Li5MgAu6 in P2/m | r²SCAN | absorptive part of the interband relative permittivity at 0.5 eV: 55 | absorptive part of the interband relative permittivity at 0.75 eV: 27 | absorptive part of the interband relative permittivity at 1 eV: 24 | absorptive part of the interband relative permittivity at 1.25 eV: 25 | absorptive part of the interband relative permittivity at 1.5 eV: 24 | absorptive part of the interband relative permittivity at 2 eV: 15
Ni9AlSi2 in P4/mmm | r²SCAN | absorptive part of the interband relative permittivity at 0.5 eV: 25 | absorptive part of the interband relative permittivity at 0.75 eV: 56 | absorptive part of the interband relative permittivity at 1 eV: 75 | absorptive part of the interband relative permittivity at 1.25 eV: 69 | absorptive part of the interband relative permittivity at 1.5 eV: 51 | absorptive part of the interband relative permittivity at 2 eV: 27
TaNb2V in P4/mmm | r²SCAN | absorptive part of the interband relative permittivity at 0.5 eV: 122 | absorptive part of the interband relative permittivity at 0.75 eV: 95 | absorptive part of the interband relative permittivity at 1 eV: 43 | absorptive part of the interband relative permittivity at 1.25 eV: 26 | absorptive part of the interband relative permittivity at 1.5 eV: 21 | absorptive part of the interband relative permittivity at 2 eV: 22
Ca₃Cu₆Zn₂ in Im3̄m, cubic | r²SCAN | absorptive part of the interband relative permittivity at 3 eV: 7.6 | absorptive part of the interband relative permittivity at 5 eV: 3.7